Calculated properties

Calculations on a thallium substitutional on lead (Tl(Pb)) in Pb2Sn2S3Se [R-3m, no. 166] (on 1 of 8 sublattice sites) with DFT-r2SCAN yield a unit-cell edge length a of 4.199 angstrom, a lattice parameter c of 41.21 angstrom, a ⟨d⟩ from the doped site to its 6 NNs of 3.116 angstrom and a lattice volume change on a per-atom basis of -0.318 %.

Calculations on a nitrogen substitutional on oxygen (N(O)) (site 3 of 3) in LiMgInO3 [Imm2, no. 44] (on 1 of 15 sublattice sites) with DFT-r2SCAN yield a unit-cell edge length a of 3.091 angstrom, a unit-cell parameter b of 4.263 angstrom, a lattice parameter c of 9.410 angstrom, a ⟨d⟩ from the doped site to its 6 NNs of 2.243 angstrom and a lattice volume change on a per-atom basis of 1.066 %.

Calculations on Ba5Sr4Ca4 [P-1, no. 2] with DFT-r2SCAN yield a unit-cell edge length a of 4.983 angstrom, a unit-cell parameter b of 12.28 angstrom and a lattice parameter c of 12.28 angstrom.

With DFT-r2SCAN, we obtain for a mercury substitutional on aluminum (Hg(Al)) (site 1 of 2) in ordered In0.75Al0.25N [Pm, no. 6] (on 1 of 4 sublattice sites) a unit-cell edge length a of 5.576 angstrom, a unit-cell parameter b of 3.468 angstrom, a lattice parameter c of 12.08 angstrom, a ⟨d⟩ from the doped site to its 4 NNs of 2.279 angstrom and a lattice volume change on a per-atom basis of 3.074 %.

With DFT-PBEsol, we obtain for SrMnF6 [R-3m, no. 166] a unit-cell edge length a of 7.112 angstrom, a lattice parameter c of 6.742 angstrom, a D_calc of 4.327 g cm⁻³, a mean nearest-neighbour distance of 1.917 angstrom and a mean Sr–neighbor distance (12 nearest neighbors) of 2.680 angstrom. When it is measured, a = 7.02, c = 6.78 Å (BaGeF6 type, powder, X-ray diffraction) and the density is 4.43 g/cm³ (BaGeF6 type, powder, X-ray density).

With DFT-r2SCAN, we obtain for LiNbOsSn [F-43m] a unit-cell edge length a of 6.330 angstrom.

With DFT-r2SCAN, we obtain for a magnesium substitutional on sodium (Mg(Na)) (site 1 of 2) in C14 Laves phase Na2Ba (on 1 of 24 sublattice sites) a unit-cell edge length a of 7.343 angstrom, a lattice parameter c of 11.88 angstrom, a ⟨d⟩ from the doped site to its 6 NNs of 3.593 angstrom and a lattice volume change on a per-atom basis of -1.818 %.

Calculations on Hf8C4N [R-3m, no. 166] with DFT-r2SCAN yield a unit-cell edge length a of 6.534 angstrom and a lattice parameter c of 15.81 angstrom.

Calculations on In5Sb3S3 [Pmm2, no. 25] with DFT-HSE06 yield a unit-cell edge length a of 4.392 angstrom, a unit-cell parameter b of 13.12 angstrom, a lattice parameter c of 6.364 angstrom, a D_calc of 4.689 g cm⁻³, a mean nearest-neighbour distance of 2.575 angstrom and a mean Sb–neighbor distance (4 nearest neighbors) of 2.801 angstrom.

Calculations on BaCd2 [Imma, no. 74] with DFT-r2SCAN yield a unit-cell edge length a of 5.279 angstrom, a unit-cell parameter b of 8.486 angstrom and a lattice parameter c of 8.528 angstrom.

With DFT-r2SCAN, we obtain for a platinum substitutional on germanium (Pt(Ge)) in A15 Cr3Ge (on 1 of 8 sublattice sites) a unit-cell edge length a of 4.560 angstrom, a ⟨d⟩ from the doped site to its 12 NNs of 2.585 angstrom and a lattice volume change on a per-atom basis of 0.873 %.

Calculations on Ba8Sr6Ir [R-3] with DFT-r2SCAN yield a unit-cell edge length a of 11.79 angstrom and a lattice parameter c of 21.86 angstrom.